* α-Al2O3 (R-3c), K on Al's site, charge -2, K relaxed off the site: DFT-PBEsol on-site force constant of K along the softest direction 6.8 eV/Å², intermediate principal on-site spring constant k_mid of potassium 21.6 eV/Å², largest eigenvalue of the on-site force-constant matrix of K 21.6 eV/Å²
* wurtzite GaN (P63mc), K on Ga's site, charge -2: DFT-HSE06 on-site force constant of K along the softest direction 10.3 eV/Å², intermediate principal on-site spring constant k_mid of potassium 10.3 eV/Å², largest eigenvalue of the on-site force-constant matrix of K 10.4 eV/Å²
* cubic GaAs, potassium on the gallium site (K_{Ga}), charge -2, K relaxed off the site: DFT-PBEsol (remark: from a small supercell, whose images affect the defect strongly; rough, as an atom is too loosely held to be harmonic) on-site force constant of K along the softest direction 2.5 eV/Å², intermediate principal on-site spring constant k_mid of potassium 2.5 eV/Å², largest eigenvalue of the on-site force-constant matrix of K 7.9 eV/Å²